Simulation summary

Nitrogen on the tellurium sublattice at the Te-core 30° Shockley partial dislocation in CdTe (space group F-43m) (b = (1/6)⟨112⟩, line along ⟨110⟩, gliding on (111), most stable core structure found, 18.5 Å of dislocation line per defect) was studied in r2SCAN, where its d_min(N–X) in bulk, X = any neighboring atom, charge state -1 equals 2.19 angstrom and its Lowdin charge of N, bulk defect in charge state -1 equals -1.52 e.